compound  space group  case  functional  remark  result
α-strontium cyanamide  Pnma  silicon substituting for nitrogen, Wyck. 4c, x/a = 0.42, y/b = 0.25, z/c = 0.32  r2SCAN with HSE06 band edges  further charges may be stable  unpaired electrons (charge +3) 0.00; unpaired electrons (charge 0) 1; unpaired electrons (charge -1) 0.00
Mg6Se5S  C2/m  vacancy on the magnesium sublattice, 8j site at (0.24, 0.34, 0.75)  r2SCAN with HSE06 band edges  -  unpaired electrons (charge +2) 0.00; unpaired electrons (charge -1) 1; unpaired electrons (charge -2) 0.00
GaAl7N8  Cm  magnesium substituting for aluminum, Wyckoff position 2a (0.09, 0, 0.67)  r2SCAN with HSE06 band edges  further charges may be stable  unpaired electrons (charge 0) 1; unpaired electrons (charge -1) 0.00
LaV2O6(IO3)  Pbcm  vanadium interstitial  r2SCAN with HSE06 band edges  further charges may be stable  unpaired electrons (charge +5) 0.00; unpaired electrons (charge +4) 1; unpaired electrons (charge +2) 1; unpaired electrons (charge +1) 2
InGa2N3  Cmc21  vanadium substituting for gallium  r2SCAN with HSE06 band edges  further charges may be stable  unpaired electrons (charge +2) 0.00; unpaired electrons (charge +1) 1; unpaired electrons (charge 0) 2
BaRh2Si9  C2/c  vacancy on the rhodium sublattice, 4e Wyckoff site, (x, y, z) = (0, 0.57, 0.25)  r2SCAN with HSE06 band edges  further charges may be stable  unpaired electrons (charge 0) 1; unpaired electrons (charge -1) 0.00
scheelite-type strontium chromate  -  lanthanum substituting for strontium  r2SCAN with HSE06 band edges  further charges may be stable  unpaired electrons (charge +1) 0.00; unpaired electrons (charge 0) 1
tetradymite (Bi2Te2S)  -  tellurium antisite on the bismuth site  r2SCAN+rVV10 with HSE06 band edges  further charges may be stable  unpaired electrons (charge +1) 0.00; unpaired electrons (charge 0) 1
SrSn(PO4)2  C2/c  lithium substituting for strontium  r2SCAN with HSE06 band edges  further charges may be stable  unpaired electrons (charge 0) 1; unpaired electrons (charge -1) 0.00
B2AsP  P-4m2  phosphorus interstitial  r2SCAN with HSE06 band edges  -  unpaired electrons (charge 0) 1; unpaired electrons (charge -1) 0.00
Ca3Ga2P4  C2/c  carbon substituting for phosphorus, 8f site at (0.15, 0.09, 0.94)  r2SCAN with HSE06 band edges  -  unpaired electrons (charge 0) 1; unpaired electrons (charge -1) 0.00
Cu2TiTe3  C2/m  copper interstitial  r2SCAN with HSE06 band edges  -  unpaired electrons (charge +1) 0.00; unpaired electrons (charge 0) 1
ZnS (zinc sulfide)  P3m1  sulfur antisite on the zinc site, Wyckoff site 1b, x = 1/3, y = 2/3, z = 0.13  r2SCAN with HSE06 band edges  -  unpaired electrons (charge +2) 0.00; unpaired electrons (charge +1) 1; unpaired electrons (charge 0) 0.00; unpaired electrons (charge -1) 1; unpaired electrons (charge -2) 0.00
zinc-blende magnesium telluride  -  iron substituting for magnesium  r2SCAN+rVV10 with HSE06 band edges  -  unpaired electrons (charge +1) 5; unpaired electrons (charge 0) 4; unpaired electrons (charge -1) 3
CdGa4As4Se  R3m  vacancy on the gallium sublattice, Wyckoff position 3a (0, 0, 0.2)  r2SCAN with HSE06 band edges  further charges may be stable  unpaired electrons (charge +1) 0.00; unpaired electrons (charge -2) 1; unpaired electrons (charge -3) 0.00
Sr2Zr3O8  C2/m  aluminum substituting for zirconium, Wyckoff position 2a (0, 0, 0)  r2SCAN with HSE06 band edges  further charges may be stable  unpaired electrons (charge +1) 0.00; unpaired electrons (charge 0) 1; unpaired electrons (charge -1) 0.00
GaAl3O6  P-1  N on O's site, site 2i at 0.26 0.51 0.0  r2SCAN with HSE06 band edges  -  unpaired electrons (charge +1) 0.00; unpaired electrons (charge 0) 1; unpaired electrons (charge -1) 0.00
BaPt2S3  P41212  S vacancy, site 8b at 0.17 0.26 0.75  r2SCAN with HSE06 band edges  further charges may be stable  unpaired electrons (charge +1) 1; unpaired electrons (charge 0) 0.00
BaAg2MgV2O8  P-3  hydrogen at an interstitial site  r2SCAN with HSE06 band edges  -  unpaired electrons (charge +1) 0.00; unpaired electrons (charge 0) 1; unpaired electrons (charge -1) 0.00
Rb2AgNbS4  Fddd  silver antisite on the niobium site  r2SCAN+rVV10 with HSE06 band edges  -  unpaired electrons (charge +1) 1; unpaired electrons (charge 0) 0.00; unpaired electrons (charge -1) 1; unpaired electrons (charge -2) 0.00
Ac3Si2S8I  C2/c  vacancy on the sulfur sublattice, 8f site at (0.22, 0.43, 0.41)  r2SCAN+rVV10 with HSE06 band edges  further charges may be stable  unpaired electrons (charge +2) 0.00; unpaired electrons (charge 0) 0.00; unpaired electrons (charge -1) 1; unpaired electrons (charge -2) 0.00
LaGaOS2  Pbcm  Si on Ga's site  r2SCAN with HSE06 band edges  further charges may be stable  unpaired electrons (charge +1) 0.00; unpaired electrons (charge 0) 1
Ag2ScInO4  P-3m1  magnesium substituting for scandium  r2SCAN with HSE06 band edges  further charges may be stable  unpaired electrons (charge 0) 1; unpaired electrons (charge -1) 0.00
high-pressure clinoenstatite (magnesium metasilicate)  C2/c  vacancy on the silicon sublattice  r2SCAN with HSE06 band edges  -  unpaired electrons (charge +2) 0.00; unpaired electrons (charge +1) 1; unpaired electrons (charge 0) 0.00; unpaired electrons (charge -1) 1; unpaired electrons (charge -2) 0.00; unpaired electrons (charge -3) 1
olivine magnesium orthogermanate  -  aluminum substituting for germanium  r2SCAN with HSE06 band edges  further charges may be stable  unpaired electrons (charge 0) 1; unpaired electrons (charge -1) 0.00
Sc3GaO6  R-3  gallium antisite on the scandium site  r2SCAN with HSE06 band edges  further charges may be stable  unpaired electrons (charge +2) 0.00; unpaired electrons (charge +1) 1; unpaired electrons (charge 0) 0.00
calcium metasilicate-walstromite  -  vacancy on the silicon sublattice, crystallographic site 2i, (x, y, z) = (0.27, 0.77, 0.98)  r2SCAN with HSE06 band edges  further charges may be stable  unpaired electrons (charge +2) 2; unpaired electrons (charge +1) 3; unpaired electrons (charge 0) 2; unpaired electrons (charge -1) 1; unpaired electrons (charge -2) 0.00; unpaired electrons (charge -3) 1
BaAgSF  P4/nmm  nitrogen substituting for sulfur  r2SCAN with HSE06 band edges  -  unpaired electrons (charge +1) 2; unpaired electrons (charge 0) 1; unpaired electrons (charge -1) 0.00
AuCl  I41/amd  S on Cl's site  r2SCAN+rVV10 with HSE06 band edges  -  unpaired electrons (charge 0) 1; unpaired electrons (charge -1) 0.00
InSbSe  Cm  vacancy on the antimony sublattice, Wyckoff position 2a (0.68, 0, 0.56)  r2SCAN+rVV10 with HSE06 band edges  -  unpaired electrons (charge +1) 0.00; unpaired electrons (charge 0) 1; unpaired electrons (charge -1) 0.00
ScI3 (scandium iodide)  R-3  aluminum substituting for scandium  r2SCAN+rVV10 with HSE06 band edges  -  unpaired electrons (charge +1) 1; unpaired electrons (charge 0) 0.00; unpaired electrons (charge -1) 1
BaSr2F6  I4/mmm  strontium interstitial  r2SCAN with HSE06 band edges  further charges may be stable  unpaired electrons (charge +2) 0.00; unpaired electrons (charge +1) 1